Computed values

Within DFT-PBEsol, the Ru3Al2B2 (100) surface in Cmmm, orthorhombic (film 6.0 angstroms in thickness) is found to have a mean density of states in a window of roughly ±0.2 eV centred on EF of 0.502 states/eV per atom.
Within DFT (LDA), HfRhPdSn in F-43m is found to have a mean density of states in a window of roughly ±0.2 eV centred on EF of 0.589 states/eV per atom and a Fermi velocity averaged over the Fermi surface of 3.859 10⁵ m/s.
Within BEEF-vdW, the Y6BiSe5 (010) surface in C2/m, monoclinic (film 12.3 angstroms in thickness) is found to have a mean density of states in a window of roughly ±0.2 eV centred on EF of 0.514 states/eV per atom.
A (100) film of MgHfBi (about 11 Å thick ({110} on the underlying tetragonal axes), with Al for the outermost Mg) was studied in optPBE-vdW, where its mean density of states in a window of roughly ±0.2 eV centred on EF equals 0.477 states/eV per atom.
Within DFT-PBEsol, a (110)-cut slab of Sc2NiAl (roughly 9 Å in thickness, outermost Al sites occupied by Mg) is found to have a mean density of states in a window of roughly ±0.2 eV centred on EF of 0.923 states/eV per atom.
Within r²SCAN+SOC, the La2Zn3Al6 (10-10) surface in P-62m, hexagonal (film 13.4 angstroms in thickness) is found to have a mean density of states in a window of roughly ±0.2 eV centred on EF of 0.481 states/eV per atom.
the Hf2NiAsP (10-10) surface in P63/mmc, hexagonal (film 6.5 angstroms in thickness) was studied in DFT-HSE06, where its mean density of states in a window of roughly ±0.2 eV centred on EF equals 0.202 states/eV per atom.
Within DFT-PBEsol, the (100) surface of Pr2CuO4 in I4/mmm (9.8 Å film) is found to have a mean density of states in a window of roughly ±0.2 eV centred on EF of 1.776 states/eV per atom, a spin polarisation of the electronic states near the Fermi level of 97.92 % and a largest single-site spin moment (m_max) of 1.657 μ_B.
Within DFT (LDA), the (100) surface of HfZrAg in P4/nmm (7.7 Å film) is found to have a mean density of states in a window of roughly ±0.2 eV centred on EF of 0.925 states/eV per atom.
the Nb2CoAl3 (10-10) surface in P63/mmc, hexagonal (film 13.3 angstroms in thickness) was studied in DFT-HSE06, where its mean density of states in a window of roughly ±0.2 eV centred on EF equals 0.392 states/eV per atom.
Within TM, the PdNiSb (110) surface in F-43m, cubic (film 8.3 angstroms in thickness) is found to have a mean density of states in a window of roughly ±0.2 eV centred on EF of 0.762 states/eV per atom.
Within DFT-r2SCAN, Ag5Se2S in Imm2, orthorhombic is found to have a mean density of states in a window of roughly ±0.2 eV centred on EF of 0.494 states/eV per atom.
Within mBEEF, PtNi5 in P4/mmm, tetragonal is found to have a mean density of states in a window of roughly ±0.2 eV centred on EF of 1.135 states/eV per atom, a spin polarisation of the electronic states near the Fermi level of -71.84 % and a largest single-site spin moment (m_max) of 0.812 μ_B.
Within DFT-PBEsol, Hf3ZrC2N2 in R3m, rhombohedral is found to have a mean density of states in a window of roughly ±0.2 eV centred on EF of 0.231 states/eV per atom.
Within HISS+SOC, the La2AlSi (010) surface in Pmc21, orthorhombic (film 6.1 angstroms in thickness) is found to have a mean density of states in a window of roughly ±0.2 eV centred on EF of 0.984 states/eV per atom.
The (010) surface of MoSi3C4 in Cm (7.7 Å film) was studied in DFT (LDA), where its mean density of states in a window of roughly ±0.2 eV centred on EF equals 0.346 states/eV per atom.